{"formula": "Ni2Si7P7", "sg": "No. 5", "xc": "PBE", "net moment [μB per atom]": 0.0}
{"formula": "RbTlGeTe4", "sg": "I-4", "xc": "r2SCAN", "energy of formation [eV per atom]": -0.4}
{"formula": "ZrTc2", "sg": "No. 194", "case": "(0001) surface", "xc": "r2SCAN", "work function [eV]": 3.0}
{"formula": "BaPtCd", "sg": "No. 62", "xc": "r2SCAN", "net moment [μB per atom]": 0.0}
{"formula": "CaGa3N3", "sg": "No. 156", "xc": "r2SCAN", "volume [Å³ per atom]": 13}
{"formula": "GdHgCd", "sg": "No. 194", "xc": "PBE", "largest atomic moment [μB]": 7.10, "magnetisation [T]": 1.14, "size of the spin polarisation at Fermi level [%]": 4, "lead of parallel spins over the best other order [meV per magnetic atom]": 7}
{"formula": "Y2Mn4O7", "sg": "C2/m", "xc": "a learned potential, which relaxed it where DFT didn't", "volume, as a learned potential alone relaxes it [Å³ per atom]": 12.56, "formation energy, as a learned potential alone relaxes it [eV per atom]": -2.716, "energy above rivals, as a learned potential alone relaxes it [meV per atom]": 73}
{"formula": "tetragonal lanthanum orthovanadate", "sg": "No. 141", "xc": "r²SCAN+U", "net moment [μB per atom]": 0.0}